rev-vdW-DF2//r²SCAN+rVV10 gives the etch step CF4(g) → CF3 (on 3 Ti) + F (on 3 Ti) (CF4 breaking its C-F bond) on clean TiN(111) surface with titanium termination (surface unit cell of 0.93 nm²) (remark: not checked against measurements; its electronic state is in doubt; r2SCAN+rVV10's magnetism here may be an artefact) an adsorption energy E_ads prior to reaction, with negative values for exothermic adsorption of -0.11 eV and a reaction energy referenced to the separated reactants of -3.77 eV.